DFT results

- tetragonal hafnium iridium antimonide (HfIrSb) [P-42m]: PBEsol elastic constant C33 236.5 GPa, elastic constant C44 62.30 GPa, Poisson's ratio (Hill average) 0.317, longitudinal speed of sound in a polycrystal 4.318 km/s, transverse speed of sound in a polycrystal 2.237 km/s, elastic Debye temperature 270.0 K
- tetragonal cadmium zinc selenide (CdZn₂Se₃) [I-4m2], neutral Cd vacancy (VCd), 30-atom cell, from the pure elements: HSE06 (remark: doubtful: it includes the strain energy of another functional's geometry) formation energy 4.1 eV
- triclinic intermetallic La₃In₃Ga [P-1]: PBEsol density of states within about 0.4 eV of the Fermi level 0.902 states/eV per atom
- tetragonal intermetallic Rh₃Ga(100) surface [I4/mmm], 5.7 Å film: LDA work function 5.2 eV
- rhombohedral intermetallic V₄Mo₃(0001) surface [R-3m], 12.4 Å film: LDA computed band gap 0.0 eV
- cubic ordered TiMn₄Al₀.₂₅Ga₀.₇₅ [P-43m]: PET-OMat-S (machine-learned potential) elastic Debye temperature 431.1 K
- CaIrInGa2Al [Pmma], Sr substituting for Ca, 1 in 4: r²SCAN+rVV10 substitution energy 0.1 eV
- triclinic intermetallic SrCa₃Rh(001) surface [P-1], 21.1 Å film: PBEsol work function 2.6 eV
- Ca2MgRh3, (10-10) film, about 10 Å thick (on the ordered crystal's own axes): HSE06 computed band gap 0.0 eV
- trigonal intermetallic MgZrPd [P31m], neutral Pd vacancy (VPd) (6-fold site), 27-atom cell: r2SCAN mean outward shift of the defect site's first shell of neighbours -0.230 Å, largest shift of a host atom 0.317 Å
- YNbN2O [Pmc21]: MACE-MPA-0 (machine-learned potential) formation energy -1.9 eV per atom
- Hg2ZnSeTe2 [Cm]: Stillinger-Weber (force field) lowest optical phonon at the zone centre (negative if imaginary) 50.18 cm⁻¹
- tetragonal ordered CdSn₀.₅Si₀.₅As₂(100) surface [I-4], 6.0 Å film: r2SCAN ionization energy 4.8 eV
- orthorhombic ordered NbAs₀.₃₇₅P₀.₆₂₅ [Pmm2], P-site Sb (SbP) (site 3 of 5), 20% Sb: r2SCAN density of states within about 0.4 eV of the Fermi level 0.306 states/eV per atom
- monoclinic intermetallic Ag₄Cu(001) surface [C2/c], 6.9 Å film: r²SCAN+rVV10 computed band gap 0.0 eV
- trigonal ordered Ta₀.₅Nb₀.₅C [P31m], neutral Nb self-interstitial (Nbᵢ), 36-atom cell: HSE06 density of states within about 0.4 eV of the Fermi level 0.385 states/eV per atom
- tetragonal intermetallic Pd₇In(100) surface [I4/mmm], 3.9 Å film: r2SCAN work function 5.0 eV
- triclinic rubidium mercury tin sulfide (Rb₂Hg₃Sn₂S₈) [P-1]: PBEsol bulk modulus 17 GPa
- cubic gadolinium nickel oxide (GdNi₇O₁₂) [Im-3], Ni-site Sn (SnNi) (6-fold site), 1 in 14: HISS net spin moment of the cell 28 μB, largest spin moment on one atom 6.954 μB
- tetragonal tin germanide (SnGe₂) [I4₁/amd], (001) surface plane, 13.5 Å film, hydrogen-capped: HSE06 (remark: doubtful: it includes the strain energy of another functional's geometry) surface energy relative to the bulk and H2 molecules 0.455 J/m²
- V2Pt3Pd [Cmmm], (010) surface, 11.4 Å film: PBEsol density of states within about 0.2 eV of the Fermi level 1.328 states/eV per atom, spin polarisation near the Fermi level 30.60 %, largest spin moment on one atom 1.724 μB
- Y2S2Se [Immm], (100) surface, 12.0 Å film: r2SCAN computed band gap 1.8 eV
- tetragonal lanthanum palladium gold germanide (LaPdAuGe₂) [P4/nmm], (100) surface plane, 4.4 Å film: PET-MAD-S 1.6 (machine-learned potential) surface energy 1.0 J/m²
- Ta5Nb2Ni6, (10-11) film, about 8 Å thick (on the ordered crystal's own axes), with Ti for the outermost Nb: r2SCAN density of states within about 0.2 eV of the Fermi level 1.044 states/eV per atom, spin polarisation near the Fermi level 2.34 %, largest spin moment on one atom 1.059 μB
- tetragonal magnesium lead phosphide (MgPbP₂) [I-42d]: HSE06 bulk modulus 56 GPa
- PtOF₂, F-site Cl (ClF) (2-fold site) in a sheet, 1 in 16: PBEsol (remark: doubtful: the cell isn't fully relaxed) ionization energy 8.2 eV
- tetragonal Sc₃BC₃ [P4/mmm], neutral Sc vacancy (VSc) (6-fold site), 28-atom cell, from the pure elements: r2SCAN formation energy 7.5 eV
- orthorhombic intermetallic MgZnSn [Cmc2₁], Zn-site Cd (CdZn), 1 in 8: HSE06 density of states within about 0.4 eV of the Fermi level 0.208 states/eV per atom
- orthorhombic barium strontium germanide (BaSrGe₃) [Cmcm]: PBEsol lowest optical phonon at the zone centre (negative if imaginary) -33.92 cm⁻¹
- tetragonal intermetallic Ru₂PtCuAl₂ [P4/mmm], Pt-site Pd (PdPt), 1 in 4: PBEsol density of states within about 0.4 eV of the Fermi level 0.817 states/eV per atom
- tetragonal potassium gold hydride (KAuH₃) [I4/mmm], Au-site Cu (CuAu) (4-fold site), 1 in 8: HSE06 computed widest gap near the Fermi level 1.159 eV, computed gap between filled and empty levels 1.159 eV
- rhombohedral intermetallic VCd₃Ga₃ [R-3m]: r²SCAN+SOC formation energy 0.0 eV per atom